formula  system  functional  remark  CBM depth below vacuum [eV]
Pt2SSe2Te  atomically thin sheet  DFT (LDA)  doubtful  5.0
MoS4W  atomically thin sheet, -1% uniaxial strain in its plane, at right angles to a shortest lattice vector  DFT (r2SCAN)  -  4.2
InGaSe2  sheet, -0.8% uniaxial strain in its plane, at right angles to a shortest lattice vector  SCAN  doubtful  4.3
Mg2Br3Cl  sheet  DFT (r2SCAN)  -  2.8
zirconium triselenide (ZrSe3)  atomically thin sheet, +1.6% biaxial strain in its plane  optB86b-vdW  -  5.0
Sb2SeTe2  sheet, +1.5% biaxial strain in its plane  hybrid DFT (HSE06)  doubtful  4.2
O2SnZn  atomically thin sheet  PBE+D3  doubtful  2.2
GeSSe  atomically thin sheet, on the lattice of SnSSe  LAK  -  5.8